Simulation summary

With r2SCAN, we obtain for Lu2Ni2Pb (space group Cmmm) a formation energy from the elements of -0.52 eV/atom.
With r²SCAN+rVV10, we obtain for AgAuP3 (space group C2/m) a formation energy from the elements of -0.08 eV/atom.
Calculations on RuInGa2 (space group Pmn21) with r2SCAN yield a formation energy from the elements of -0.33 eV/atom.
With r2SCAN, we obtain for Ba5Ti3O11 (space group Amm2) a formation energy from the elements of -3.31 eV/atom.
With r²SCAN+rVV10, we obtain for Cs7Fe3O8 (space group P1) a formation energy from the elements of -1.61 eV/atom.
With r²SCAN+U+rVV10, we obtain for MnBrCl2 (space group C2/m) a formation energy from the elements of -1.13 eV/atom.
With r²SCAN+rVV10, we obtain for RaIBr (space group F-43m) a formation energy from the elements of -2.23 eV/atom.
Calculations on HfCCl (space group C2/m) with r²SCAN+rVV10 yield a formation energy from the elements of -1.25 eV/atom.
With r²SCAN+U+rVV10, we obtain for K2MoBr4 (space group P4/mmm) a formation energy from the elements of -1.42 eV/atom.
Calculations on cassiterite (SnO2) with r²SCAN+rVV10 yield a formation energy from the elements of -1.95 eV/atom. Experimentally, it has a formation enthalpy of -138.8 kcal/mol (rutile).
With r2SCAN, we obtain for KScPt2 (space group R-3m) a formation energy from the elements of -0.54 eV/atom.
With r2SCAN, we obtain for Ni3Al6Si (space group R-3m) (no spin) a formation energy from the elements of -0.45 eV/atom.
With r²SCAN+rVV10, we obtain for Rb3Zr2Cl9 (space group P63/mmc) a formation energy from the elements of -2.26 eV/atom.
Calculations on RbLuTe2 (space group R-3m) with r2SCAN yield a formation energy from the elements of -1.57 eV/atom.
Calculations on ordered Cs0.5Na0.5CaBi (space group P-3m1) with r2SCAN yield a formation energy from the elements of -0.83 eV/atom.
With r2SCAN, we obtain for BiCd2VO6 (space group Cmc21) a formation energy from the elements of -1.81 eV/atom.
With r2SCAN, we obtain for Cr4OS5 (space group C2) a formation energy from the elements of -1.15 eV/atom.
With r²SCAN+U, we obtain for CrHf(BO3)2 (space group P-1) a formation energy from the elements of -2.86 eV/atom.
Calculations on LaPaO4 (space group P4/mmm) with r2SCAN yield a formation energy from the elements of -3.95 eV/atom.
Calculations on ordered Rb0.5Li0.5AlSe2 (space group Cc) with PBE0 yield a formation energy from the elements of -1.24 eV/atom.
Calculations on EuAu2F8 (space group I422) with r2SCAN yield a formation energy from the elements of -2.13 eV/atom.
With r2SCAN, we obtain for Th(SO4)2 (space group I-4m2) a formation energy from the elements of -2.21 eV/atom. In the lab, Th(SO4)2 (phase not stated) shows a formation enthalpy of -2.49 eV/atom (298 K).
With r²SCAN+rVV10, we obtain for Ac2HfN2Se2 (space group I4/mmm) a formation energy from the elements of -2.13 eV/atom.
Calculations on Fe3SiO5 (space group P-31m) with r²SCAN+U yield a formation energy from the elements of -1.84 eV/atom.